First-principles data

LaPtCu2Ga2 [Cmmm] was studied in DFT (r2SCAN), where its La 5d partial density of states at the Fermi level per eV per La atom equals 1.00, its La 4f partial density of states at the Fermi level per eV per La atom equals 0.086, its Pt 5d partial density of states at the Fermi level per eV per Pt atom equals 0.37, its Cu 3d partial density of states at the Fermi level per eV per Cu atom equals 0.15, its Ga 4s partial density of states at the Fermi level per eV per Ga atom equals 0.056 and its Ga 4p partial density of states at the Fermi level per eV per Ga atom equals 0.43.
Within DFT (r2SCAN), Co5 Ga6 Ir1 [Cmmm] is found to have a Co 3d partial density of states at the Fermi level per eV per Co atom of 0.41, an Ir 5d partial density of states at the Fermi level per eV per Ir atom of 0.24, a Ga 4s partial density of states at the Fermi level per eV per Ga atom of 0.011 and a Ga 4p partial density of states at the Fermi level per eV per Ga atom of 0.11.
Co2 Ge1 Sc6 [Immm] was studied in DFT (r2SCAN), where its Sc 3d partial density of states at the Fermi level per eV per Sc atom equals 0.47, its Co 3d partial density of states at the Fermi level per eV per Co atom equals 0.26, its Ge 4s partial density of states at the Fermi level per eV per Ge atom equals 0.009 and its Ge 4p partial density of states at the Fermi level per eV per Ge atom equals 0.046.
Within DFT (r2SCAN), Au1 Pd9 Te2 [P4/mmm] is found to have a Pd 4d partial density of states at the Fermi level per eV per Pd atom of 0.54, an Au 5d partial density of states at the Fermi level per eV per Au atom of 0.11, a Te 5s partial density of states at the Fermi level per eV per Te atom of 0.040 and a Te 5p partial density of states at the Fermi level per eV per Te atom of 0.75.
Within DFT (r2SCAN), In3 Sc4 Si1 [Pmm2] is found to have a Sc 3d partial density of states at the Fermi level per eV per Sc atom of 1.22, an In 5s partial density of states at the Fermi level per eV per In atom of 0.015, an In 5p partial density of states at the Fermi level per eV per In atom of 0.38 and a Si 3p partial density of states at the Fermi level per eV per Si atom of 0.18.
Ca1 Ge2 Pt1 [Cmcm] was studied in DFT (r2SCAN), where its Ca 3d partial density of states at the Fermi level per eV per Ca atom equals 0.22, its Pt 5d partial density of states at the Fermi level per eV per Pt atom equals 0.20, its Ge 4s partial density of states at the Fermi level per eV per Ge atom equals 0.035 and its Ge 4p partial density of states at the Fermi level per eV per Ge atom equals 0.29.
Within DFT (r2SCAN), Zr3NiGa3 [C2/m] is found to have a Zr 4d partial density of states at the Fermi level per eV per Zr atom of 0.99, a Ni 3d partial density of states at the Fermi level per eV per Ni atom of 0.63, a Ga 4s partial density of states at the Fermi level per eV per Ga atom of 0.012 and a Ga 4p partial density of states at the Fermi level per eV per Ga atom of 0.20.
Within DFT (r2SCAN), TaMnIrZn [I-4m2] is found to have a Ta 5d partial density of states at the Fermi level per eV per Ta atom of 0.13, a Mn 3d partial density of states at the Fermi level per eV per Mn atom of 0.16, an Ir 5d partial density of states at the Fermi level per eV per Ir atom of 0.059 and a Zn 3d partial density of states at the Fermi level per eV per Zn atom of 0.002.
Within DFT (r2SCAN), Pd2 Rh1 V1 [Pmmn] is found to have a V 3d partial density of states at the Fermi level per eV per V atom of 0.78, a Rh 4d partial density of states at the Fermi level per eV per Rh atom of 0.63 and a Pd 4d partial density of states at the Fermi level per eV per Pd atom of 0.29.
Co1 Ni1 S4 V1 [Imma] was studied in DFT (r2SCAN), where its Ni 3d partial density of states at the Fermi level per eV per Ni atom equals 1.06, its Co 3d partial density of states at the Fermi level per eV per Co atom equals 0.96, its V 3d partial density of states at the Fermi level per eV per V atom equals 0.91 and its S 3p partial density of states at the Fermi level per eV per S atom equals 0.34.
As1 Cu5 [Cmmm] was studied in DFT (r2SCAN), where its Cu 3d partial density of states at the Fermi level per eV per Cu atom equals 0.12, its As 4s partial density of states at the Fermi level per eV per As atom equals 0.041 and its As 4p partial density of states at the Fermi level per eV per As atom equals 0.55.
Within DFT (r2SCAN), SrIrCu2 [R-3m] is found to have a Sr 4d partial density of states at the Fermi level per eV per Sr atom of 0.18, an Ir 5d partial density of states at the Fermi level per eV per Ir atom of 0.85 and a Cu 3d partial density of states at the Fermi level per eV per Cu atom of 0.24.